Task: estimate the PBEsol result for the (111) surface of PtIn2 (Fm-3m) (14.7 Å film).
Answer: WF 4.19 eV

Q: What does LDA give for the (110) surface plane of BMo (I41/amd) (film 6.6 angstroms in thickness)?
A: The N(E) within ~0.4 eV of E_F is 0.488 states/eV per atom.

Task: estimate the PBE result for AlIn4N6Sc (Cm).
Answer: cell volume per atom 14.8 Å^3/atom

Task: estimate the HSE06 result for the (010) surface of Ga2AlP2As (Cm) (7.8 Å film).
Answer: theoretical minimum direct energy gap 2.108 eV

Q: What does optB86b-vdW give for an atomically thin sheet of bulk Janus 3R-MoSSe (2-layer) (remark: doubtful)?
A: The ionization potential (IP) is 6.00 eV.

Task: estimate the PBE result for AlN4ScY2 (R3m) (remark: without LO-TO splitting).
Answer: maximum zone-center phonon frequency (no LO-TO splitting) 624 cm^-1

Q: What does WC give for an atomically thin sheet of Ge2S5Se3Sn2 (remark: doubtful: it includes the strain energy of another functional's geometry)?
A: The mixing energy relative to isostructural Sn4S5Se3 and Ge4S5Se3 sheets is 18.52 meV atom⁻¹.

Q: What does HSE06 give for the (010) surface plane of BiN3Sc2 (Immm) (film 9.6 angstroms in thickness)?
A: The ionization potential (IP) is 4.07 eV.

Task: estimate the PET-OMat-S+D3(BJ) (machine-learned potential) result for Cl3I3PbTi (P3).
Answer: cell volume per atom 34.5 Å^3/atom

Q: What does HSE06 give for the (110) surface of tetragonal zircon BiVO4 (I41/amd) (10.3 Å film)?
A: The ionization potential (IP) is 8.52 eV.

Task: estimate the rev-vdW-DF2 result for an atomically thin sheet of CdCl2-type Cl2Ni (2-layer).
Answer: magnetic moment 0.67 μB/atom

Task: estimate the PBEsol result for the (110) surface plane of IrSn2 (Fm-3m) (film 9.0 angstroms in thickness).
Answer: WF 4.66 eV